Computed values

At the r2SCAN level, the 119Sn Mössbauer spectrum of Na4Sn4(C2O4)3F6 (P-1) shows an average Mössbauer isomer shift (IS) referenced to CaSnO3 or SnO2 of 3.28 mm/s.

At the r2SCAN level, Sr2Y2Si2O (I4/mmm) shows a V/N of 25.3 Å³/atom.

According to HSE06, C15H14CoN2O4 (P-1) has a theoretical band-gap energy of 3.06 eV.

At the r2SCAN level, HfZr2Pd4P4 (Pm) shows an E_form of -1.05 eV atom⁻¹.

According to r2SCAN shifted to the HSE06 gap, NaYTe4O10 (P42/nbc) has an absorption threshold for vertical transitions at α = 1 μm⁻¹ of 4.54 eV, a theoretical absorption onset energy minus bandgap of 0.04 eV, an absorption threshold for vertical transitions at α = 10 μm⁻¹ of 5.10 eV, a 589 nm absorption coefficient due to k-conserving transitions of 0.00 per μm and a photovoltaic efficiency limit of a 0.5 μm film from direct optical transitions of 0.0 %.

At the r2SCAN+rVV10 level, LaThN2I (P21/m) shows a theoretical V(∂E_g^dir/∂V) of 3.26 eV and a modulus of hydrostatic compression of 48.7 GPa.

At the r2SCAN level, Sc2PdGe3 (Cm) shows a L* (CIELAB colour) of 79, an a* (CIELAB colour) of -2, a color parameter b* of 3 and a C* (CIELAB color) of 3.

According to r2SCAN, CaNiIn (Pnma) has a plasma energy ħω_p of 3.89 eV, a root-mean-square Fermi velocity of 4.71 ×10⁵ m/s, a ρ_0λ product of 16.1 ×10⁻¹⁶ Ω m², a min. plasma freq. of 3.03 eV, an ω_p,max of 4.82 eV and a resistivity × MFP along the best axis of 10.5 ×10⁻¹⁶ Ω m².

According to r2SCAN, Li2MnSiS4 (I-4) has a first-neighbor distance r(Si–S) of 2.13 angstrom, a first-neighbor distance r(Li–S) of 2.41 angstrom and a first-neighbor distance r(Mn–S) of 2.41 angstrom.

According to r2SCAN, Mo2RhPt6 (C2/m) has a real part ε_1 of the complex permittivity for 633 nm light of -11 and an optical dielectric constant (imaginary part, 633 nm) of 56.

According to r2SCAN+rVV10, Cs3Y2ScS6 (C2/m) has an E(VB) − E(VB−1) of 0.00 eV.

At the r2SCAN level, InNbTeO5(TeO3) (Pca21) shows a Te 5s electron count per atom (filled states) of 1.4, an occupied Te 5s band centre relative to the VBM of -8.46 eV, a Te 5p electron count per atom (filled states) of 1.8, an occupied Te 5p band centre relative to the VBM of -4.63 eV, an O 2p electron count per atom (filled states) of 4.9 and an occupied O 2p band centre relative to the VBM of -2.95 eV.

According to r2SCAN shifted to the HSE06 gap, Mg3CrTa3N8 (R-3m) has a refractive index for 589 nm light polarised normal to the c axis of 3.50 and a refractive index at 589 nm for light polarized along c of 2.78.

At the r2SCAN level, Fe2CoPt9 (P4/mmm) shows an average Bader charge of Fe of 1.05 e, an average Bader charge of Co of 0.78 e and an average Bader charge of Pt of -0.32 e.

According to r2SCAN, NbMoB (Cmcm) has a resistivity × MFP, worst axis of 14.4 ×10⁻¹⁶ Ω m².

According to r2SCAN shifted to the HSE06 gap, AgVWO6 (P-31c) has a theoretical absorption onset energy minus bandgap of 0.18 eV, an absorption threshold for vertical transitions at α = 10 μm⁻¹ of 2.05 eV, a 589 nm absorption coefficient due to k-conserving transitions of 13 per μm and a photovoltaic efficiency limit of a 0.5 μm film from direct optical transitions of 25.0 %.